Simulation summary

the SiCl₄ adsorbate on a tetragonal MoSi₂(112) slab with Si termination and a pre-existing O adlayer of 12.1 atoms nm⁻² (lateral cell area: 1.24 nm²) was studied in optB88-vdW//rev-vdW-DF2 (remark: the same calculation in rev-vdW-DF2 missed its lab check on clean surfaces; the surface itself rearranges; the layer has a lower arrangement that the search missed; may include a further rebuilding of the surface), where its adsorption energy (negative if bound) equals -0.68 eV and its change in adsorption energy from the clean surface (positive if weaker) equals -0.17 eV.

the gas-phase ion-pair formation e⁻ + MeN=CH2 → CH2NCH2⁺ + H⁻ + e⁻ (parent molecule: N-methylmethanimine) was studied in ωB97M-V//ωB97X-D3(BJ) (remark: not checked against measurements), where its thermochemical threshold energy at 0 K equals 9.75 eV.

SiCl₂F₂* dissociation to SiCl₂F* and F* on C54-phase TiSi₂(131) with mixed Si/Ti termination (indexed with a < b < c) was studied in harmonic transition-state theory on optB88-vdW//rev-vdW-DF2 (remark: the same calculation in rev-vdW-DF2 missed its lab check on barriers; DFT didn't follow the whole path), where its log10 of the forward rate constant in s⁻¹ (200 °C) equals 9.4, its log10 of the forward rate constant in s⁻¹ (300 °C) equals 9.9, its log10 of the forward rate constant in s⁻¹ (400 °C) equals 10.3, its log10 of the backward rate constant in s⁻¹ (300 °C, per site at unit coverages) equals -7.5 and its log10 of the reaction probability per collision from the gas (300 °C) equals -0.4.

the Σ25 (430)[001] symmetric tilt grain boundary in fluorite NiSi2 was studied in DFT-r2SCAN (remark: not checked against measurements; the work of separation may be too high; may not be converged; the cut leaves faces that lie above the crystal's plain ones; may depend on the cell's size), where its work of separation equals 1.84 J/m².

InCl3 adsorbed on amorphous InGaZnO4 with 6.9 OH per nm² (coverage 0.86 per nm², intact) was studied in ωB97M-V//r2SCAN+rVV10 (remark: not checked against measurements; partly dissociated, with a bond stretched by over 18%; one small patch, and a learned potential made the glass; counts from the monomer, though the vapour can be largely dimers; the surface is metastable, as it has a lower form; a bond of the surface opens), where its adsorption energy (negative if bound) equals -2.87 eV.

Within r2SCAN+rVV10, wurtzite-structure AlN containing 12.5 at.% indium and 12.5 at.% lanthanum relative to total cations (σ = 0, single SQS configuration, Al₃₆In₆La₆N₄₈) is found to have a longitudinal sound speed along c at open circuit of 8.28 km/s.

an adlayer of ScCp on Al/Sc-terminated Al3Sc(111) (lateral cell area: 2.03 nm²) was studied in optB88-vdW//rev-vdW-DF2 (remark: not checked against measurements), where its mean formation energy per adsorbate (3.4 per nm², against Sc(s), CH4(g) and H2(g)) equals 3.48 eV, its mean formation energy per adsorbate (3.9 per nm², against Sc(s), CH4(g) and H2(g)) equals 3.58 eV and its mean formation energy per adsorbate (4.4 per nm², against Sc(s), CH4(g) and H2(g)) equals 3.66 eV.

The reaction SiH3CH3(g) → SiH2CH3* + H* (dissociative adsorption) at the two atoms of one dimer (bare Ge and bare Ge) on clean Si₀.₇₅Ge₀.₂₅(001)-(2×1) surface, pseudomorphically strained to Si (−1.0% strain) (lateral cell area of 2.36 nm²) was studied in transition-state theory on RPBE//r2SCAN+rVV10 (remark: r2SCAN+rVV10 missed its lab check on barriers; one random arrangement of the alloy), where its log10 of the rate of crossing the barrier in s⁻¹ (from the gas at 1 Torr, per free site, 400 °C) equals -4.0, its log10 of the rate of crossing the barrier in s⁻¹ (from the gas at 1 Torr, per free site, 600 °C) equals -2.5, its log10 of the rate of crossing the barrier in s⁻¹ (from the gas at 1 Torr, per free site, 800 °C) equals -1.6 and its log10 of the rate of crossing the barrier in s⁻¹ (from the gas at 1 Torr, per free site, 1000 °C) equals -0.9.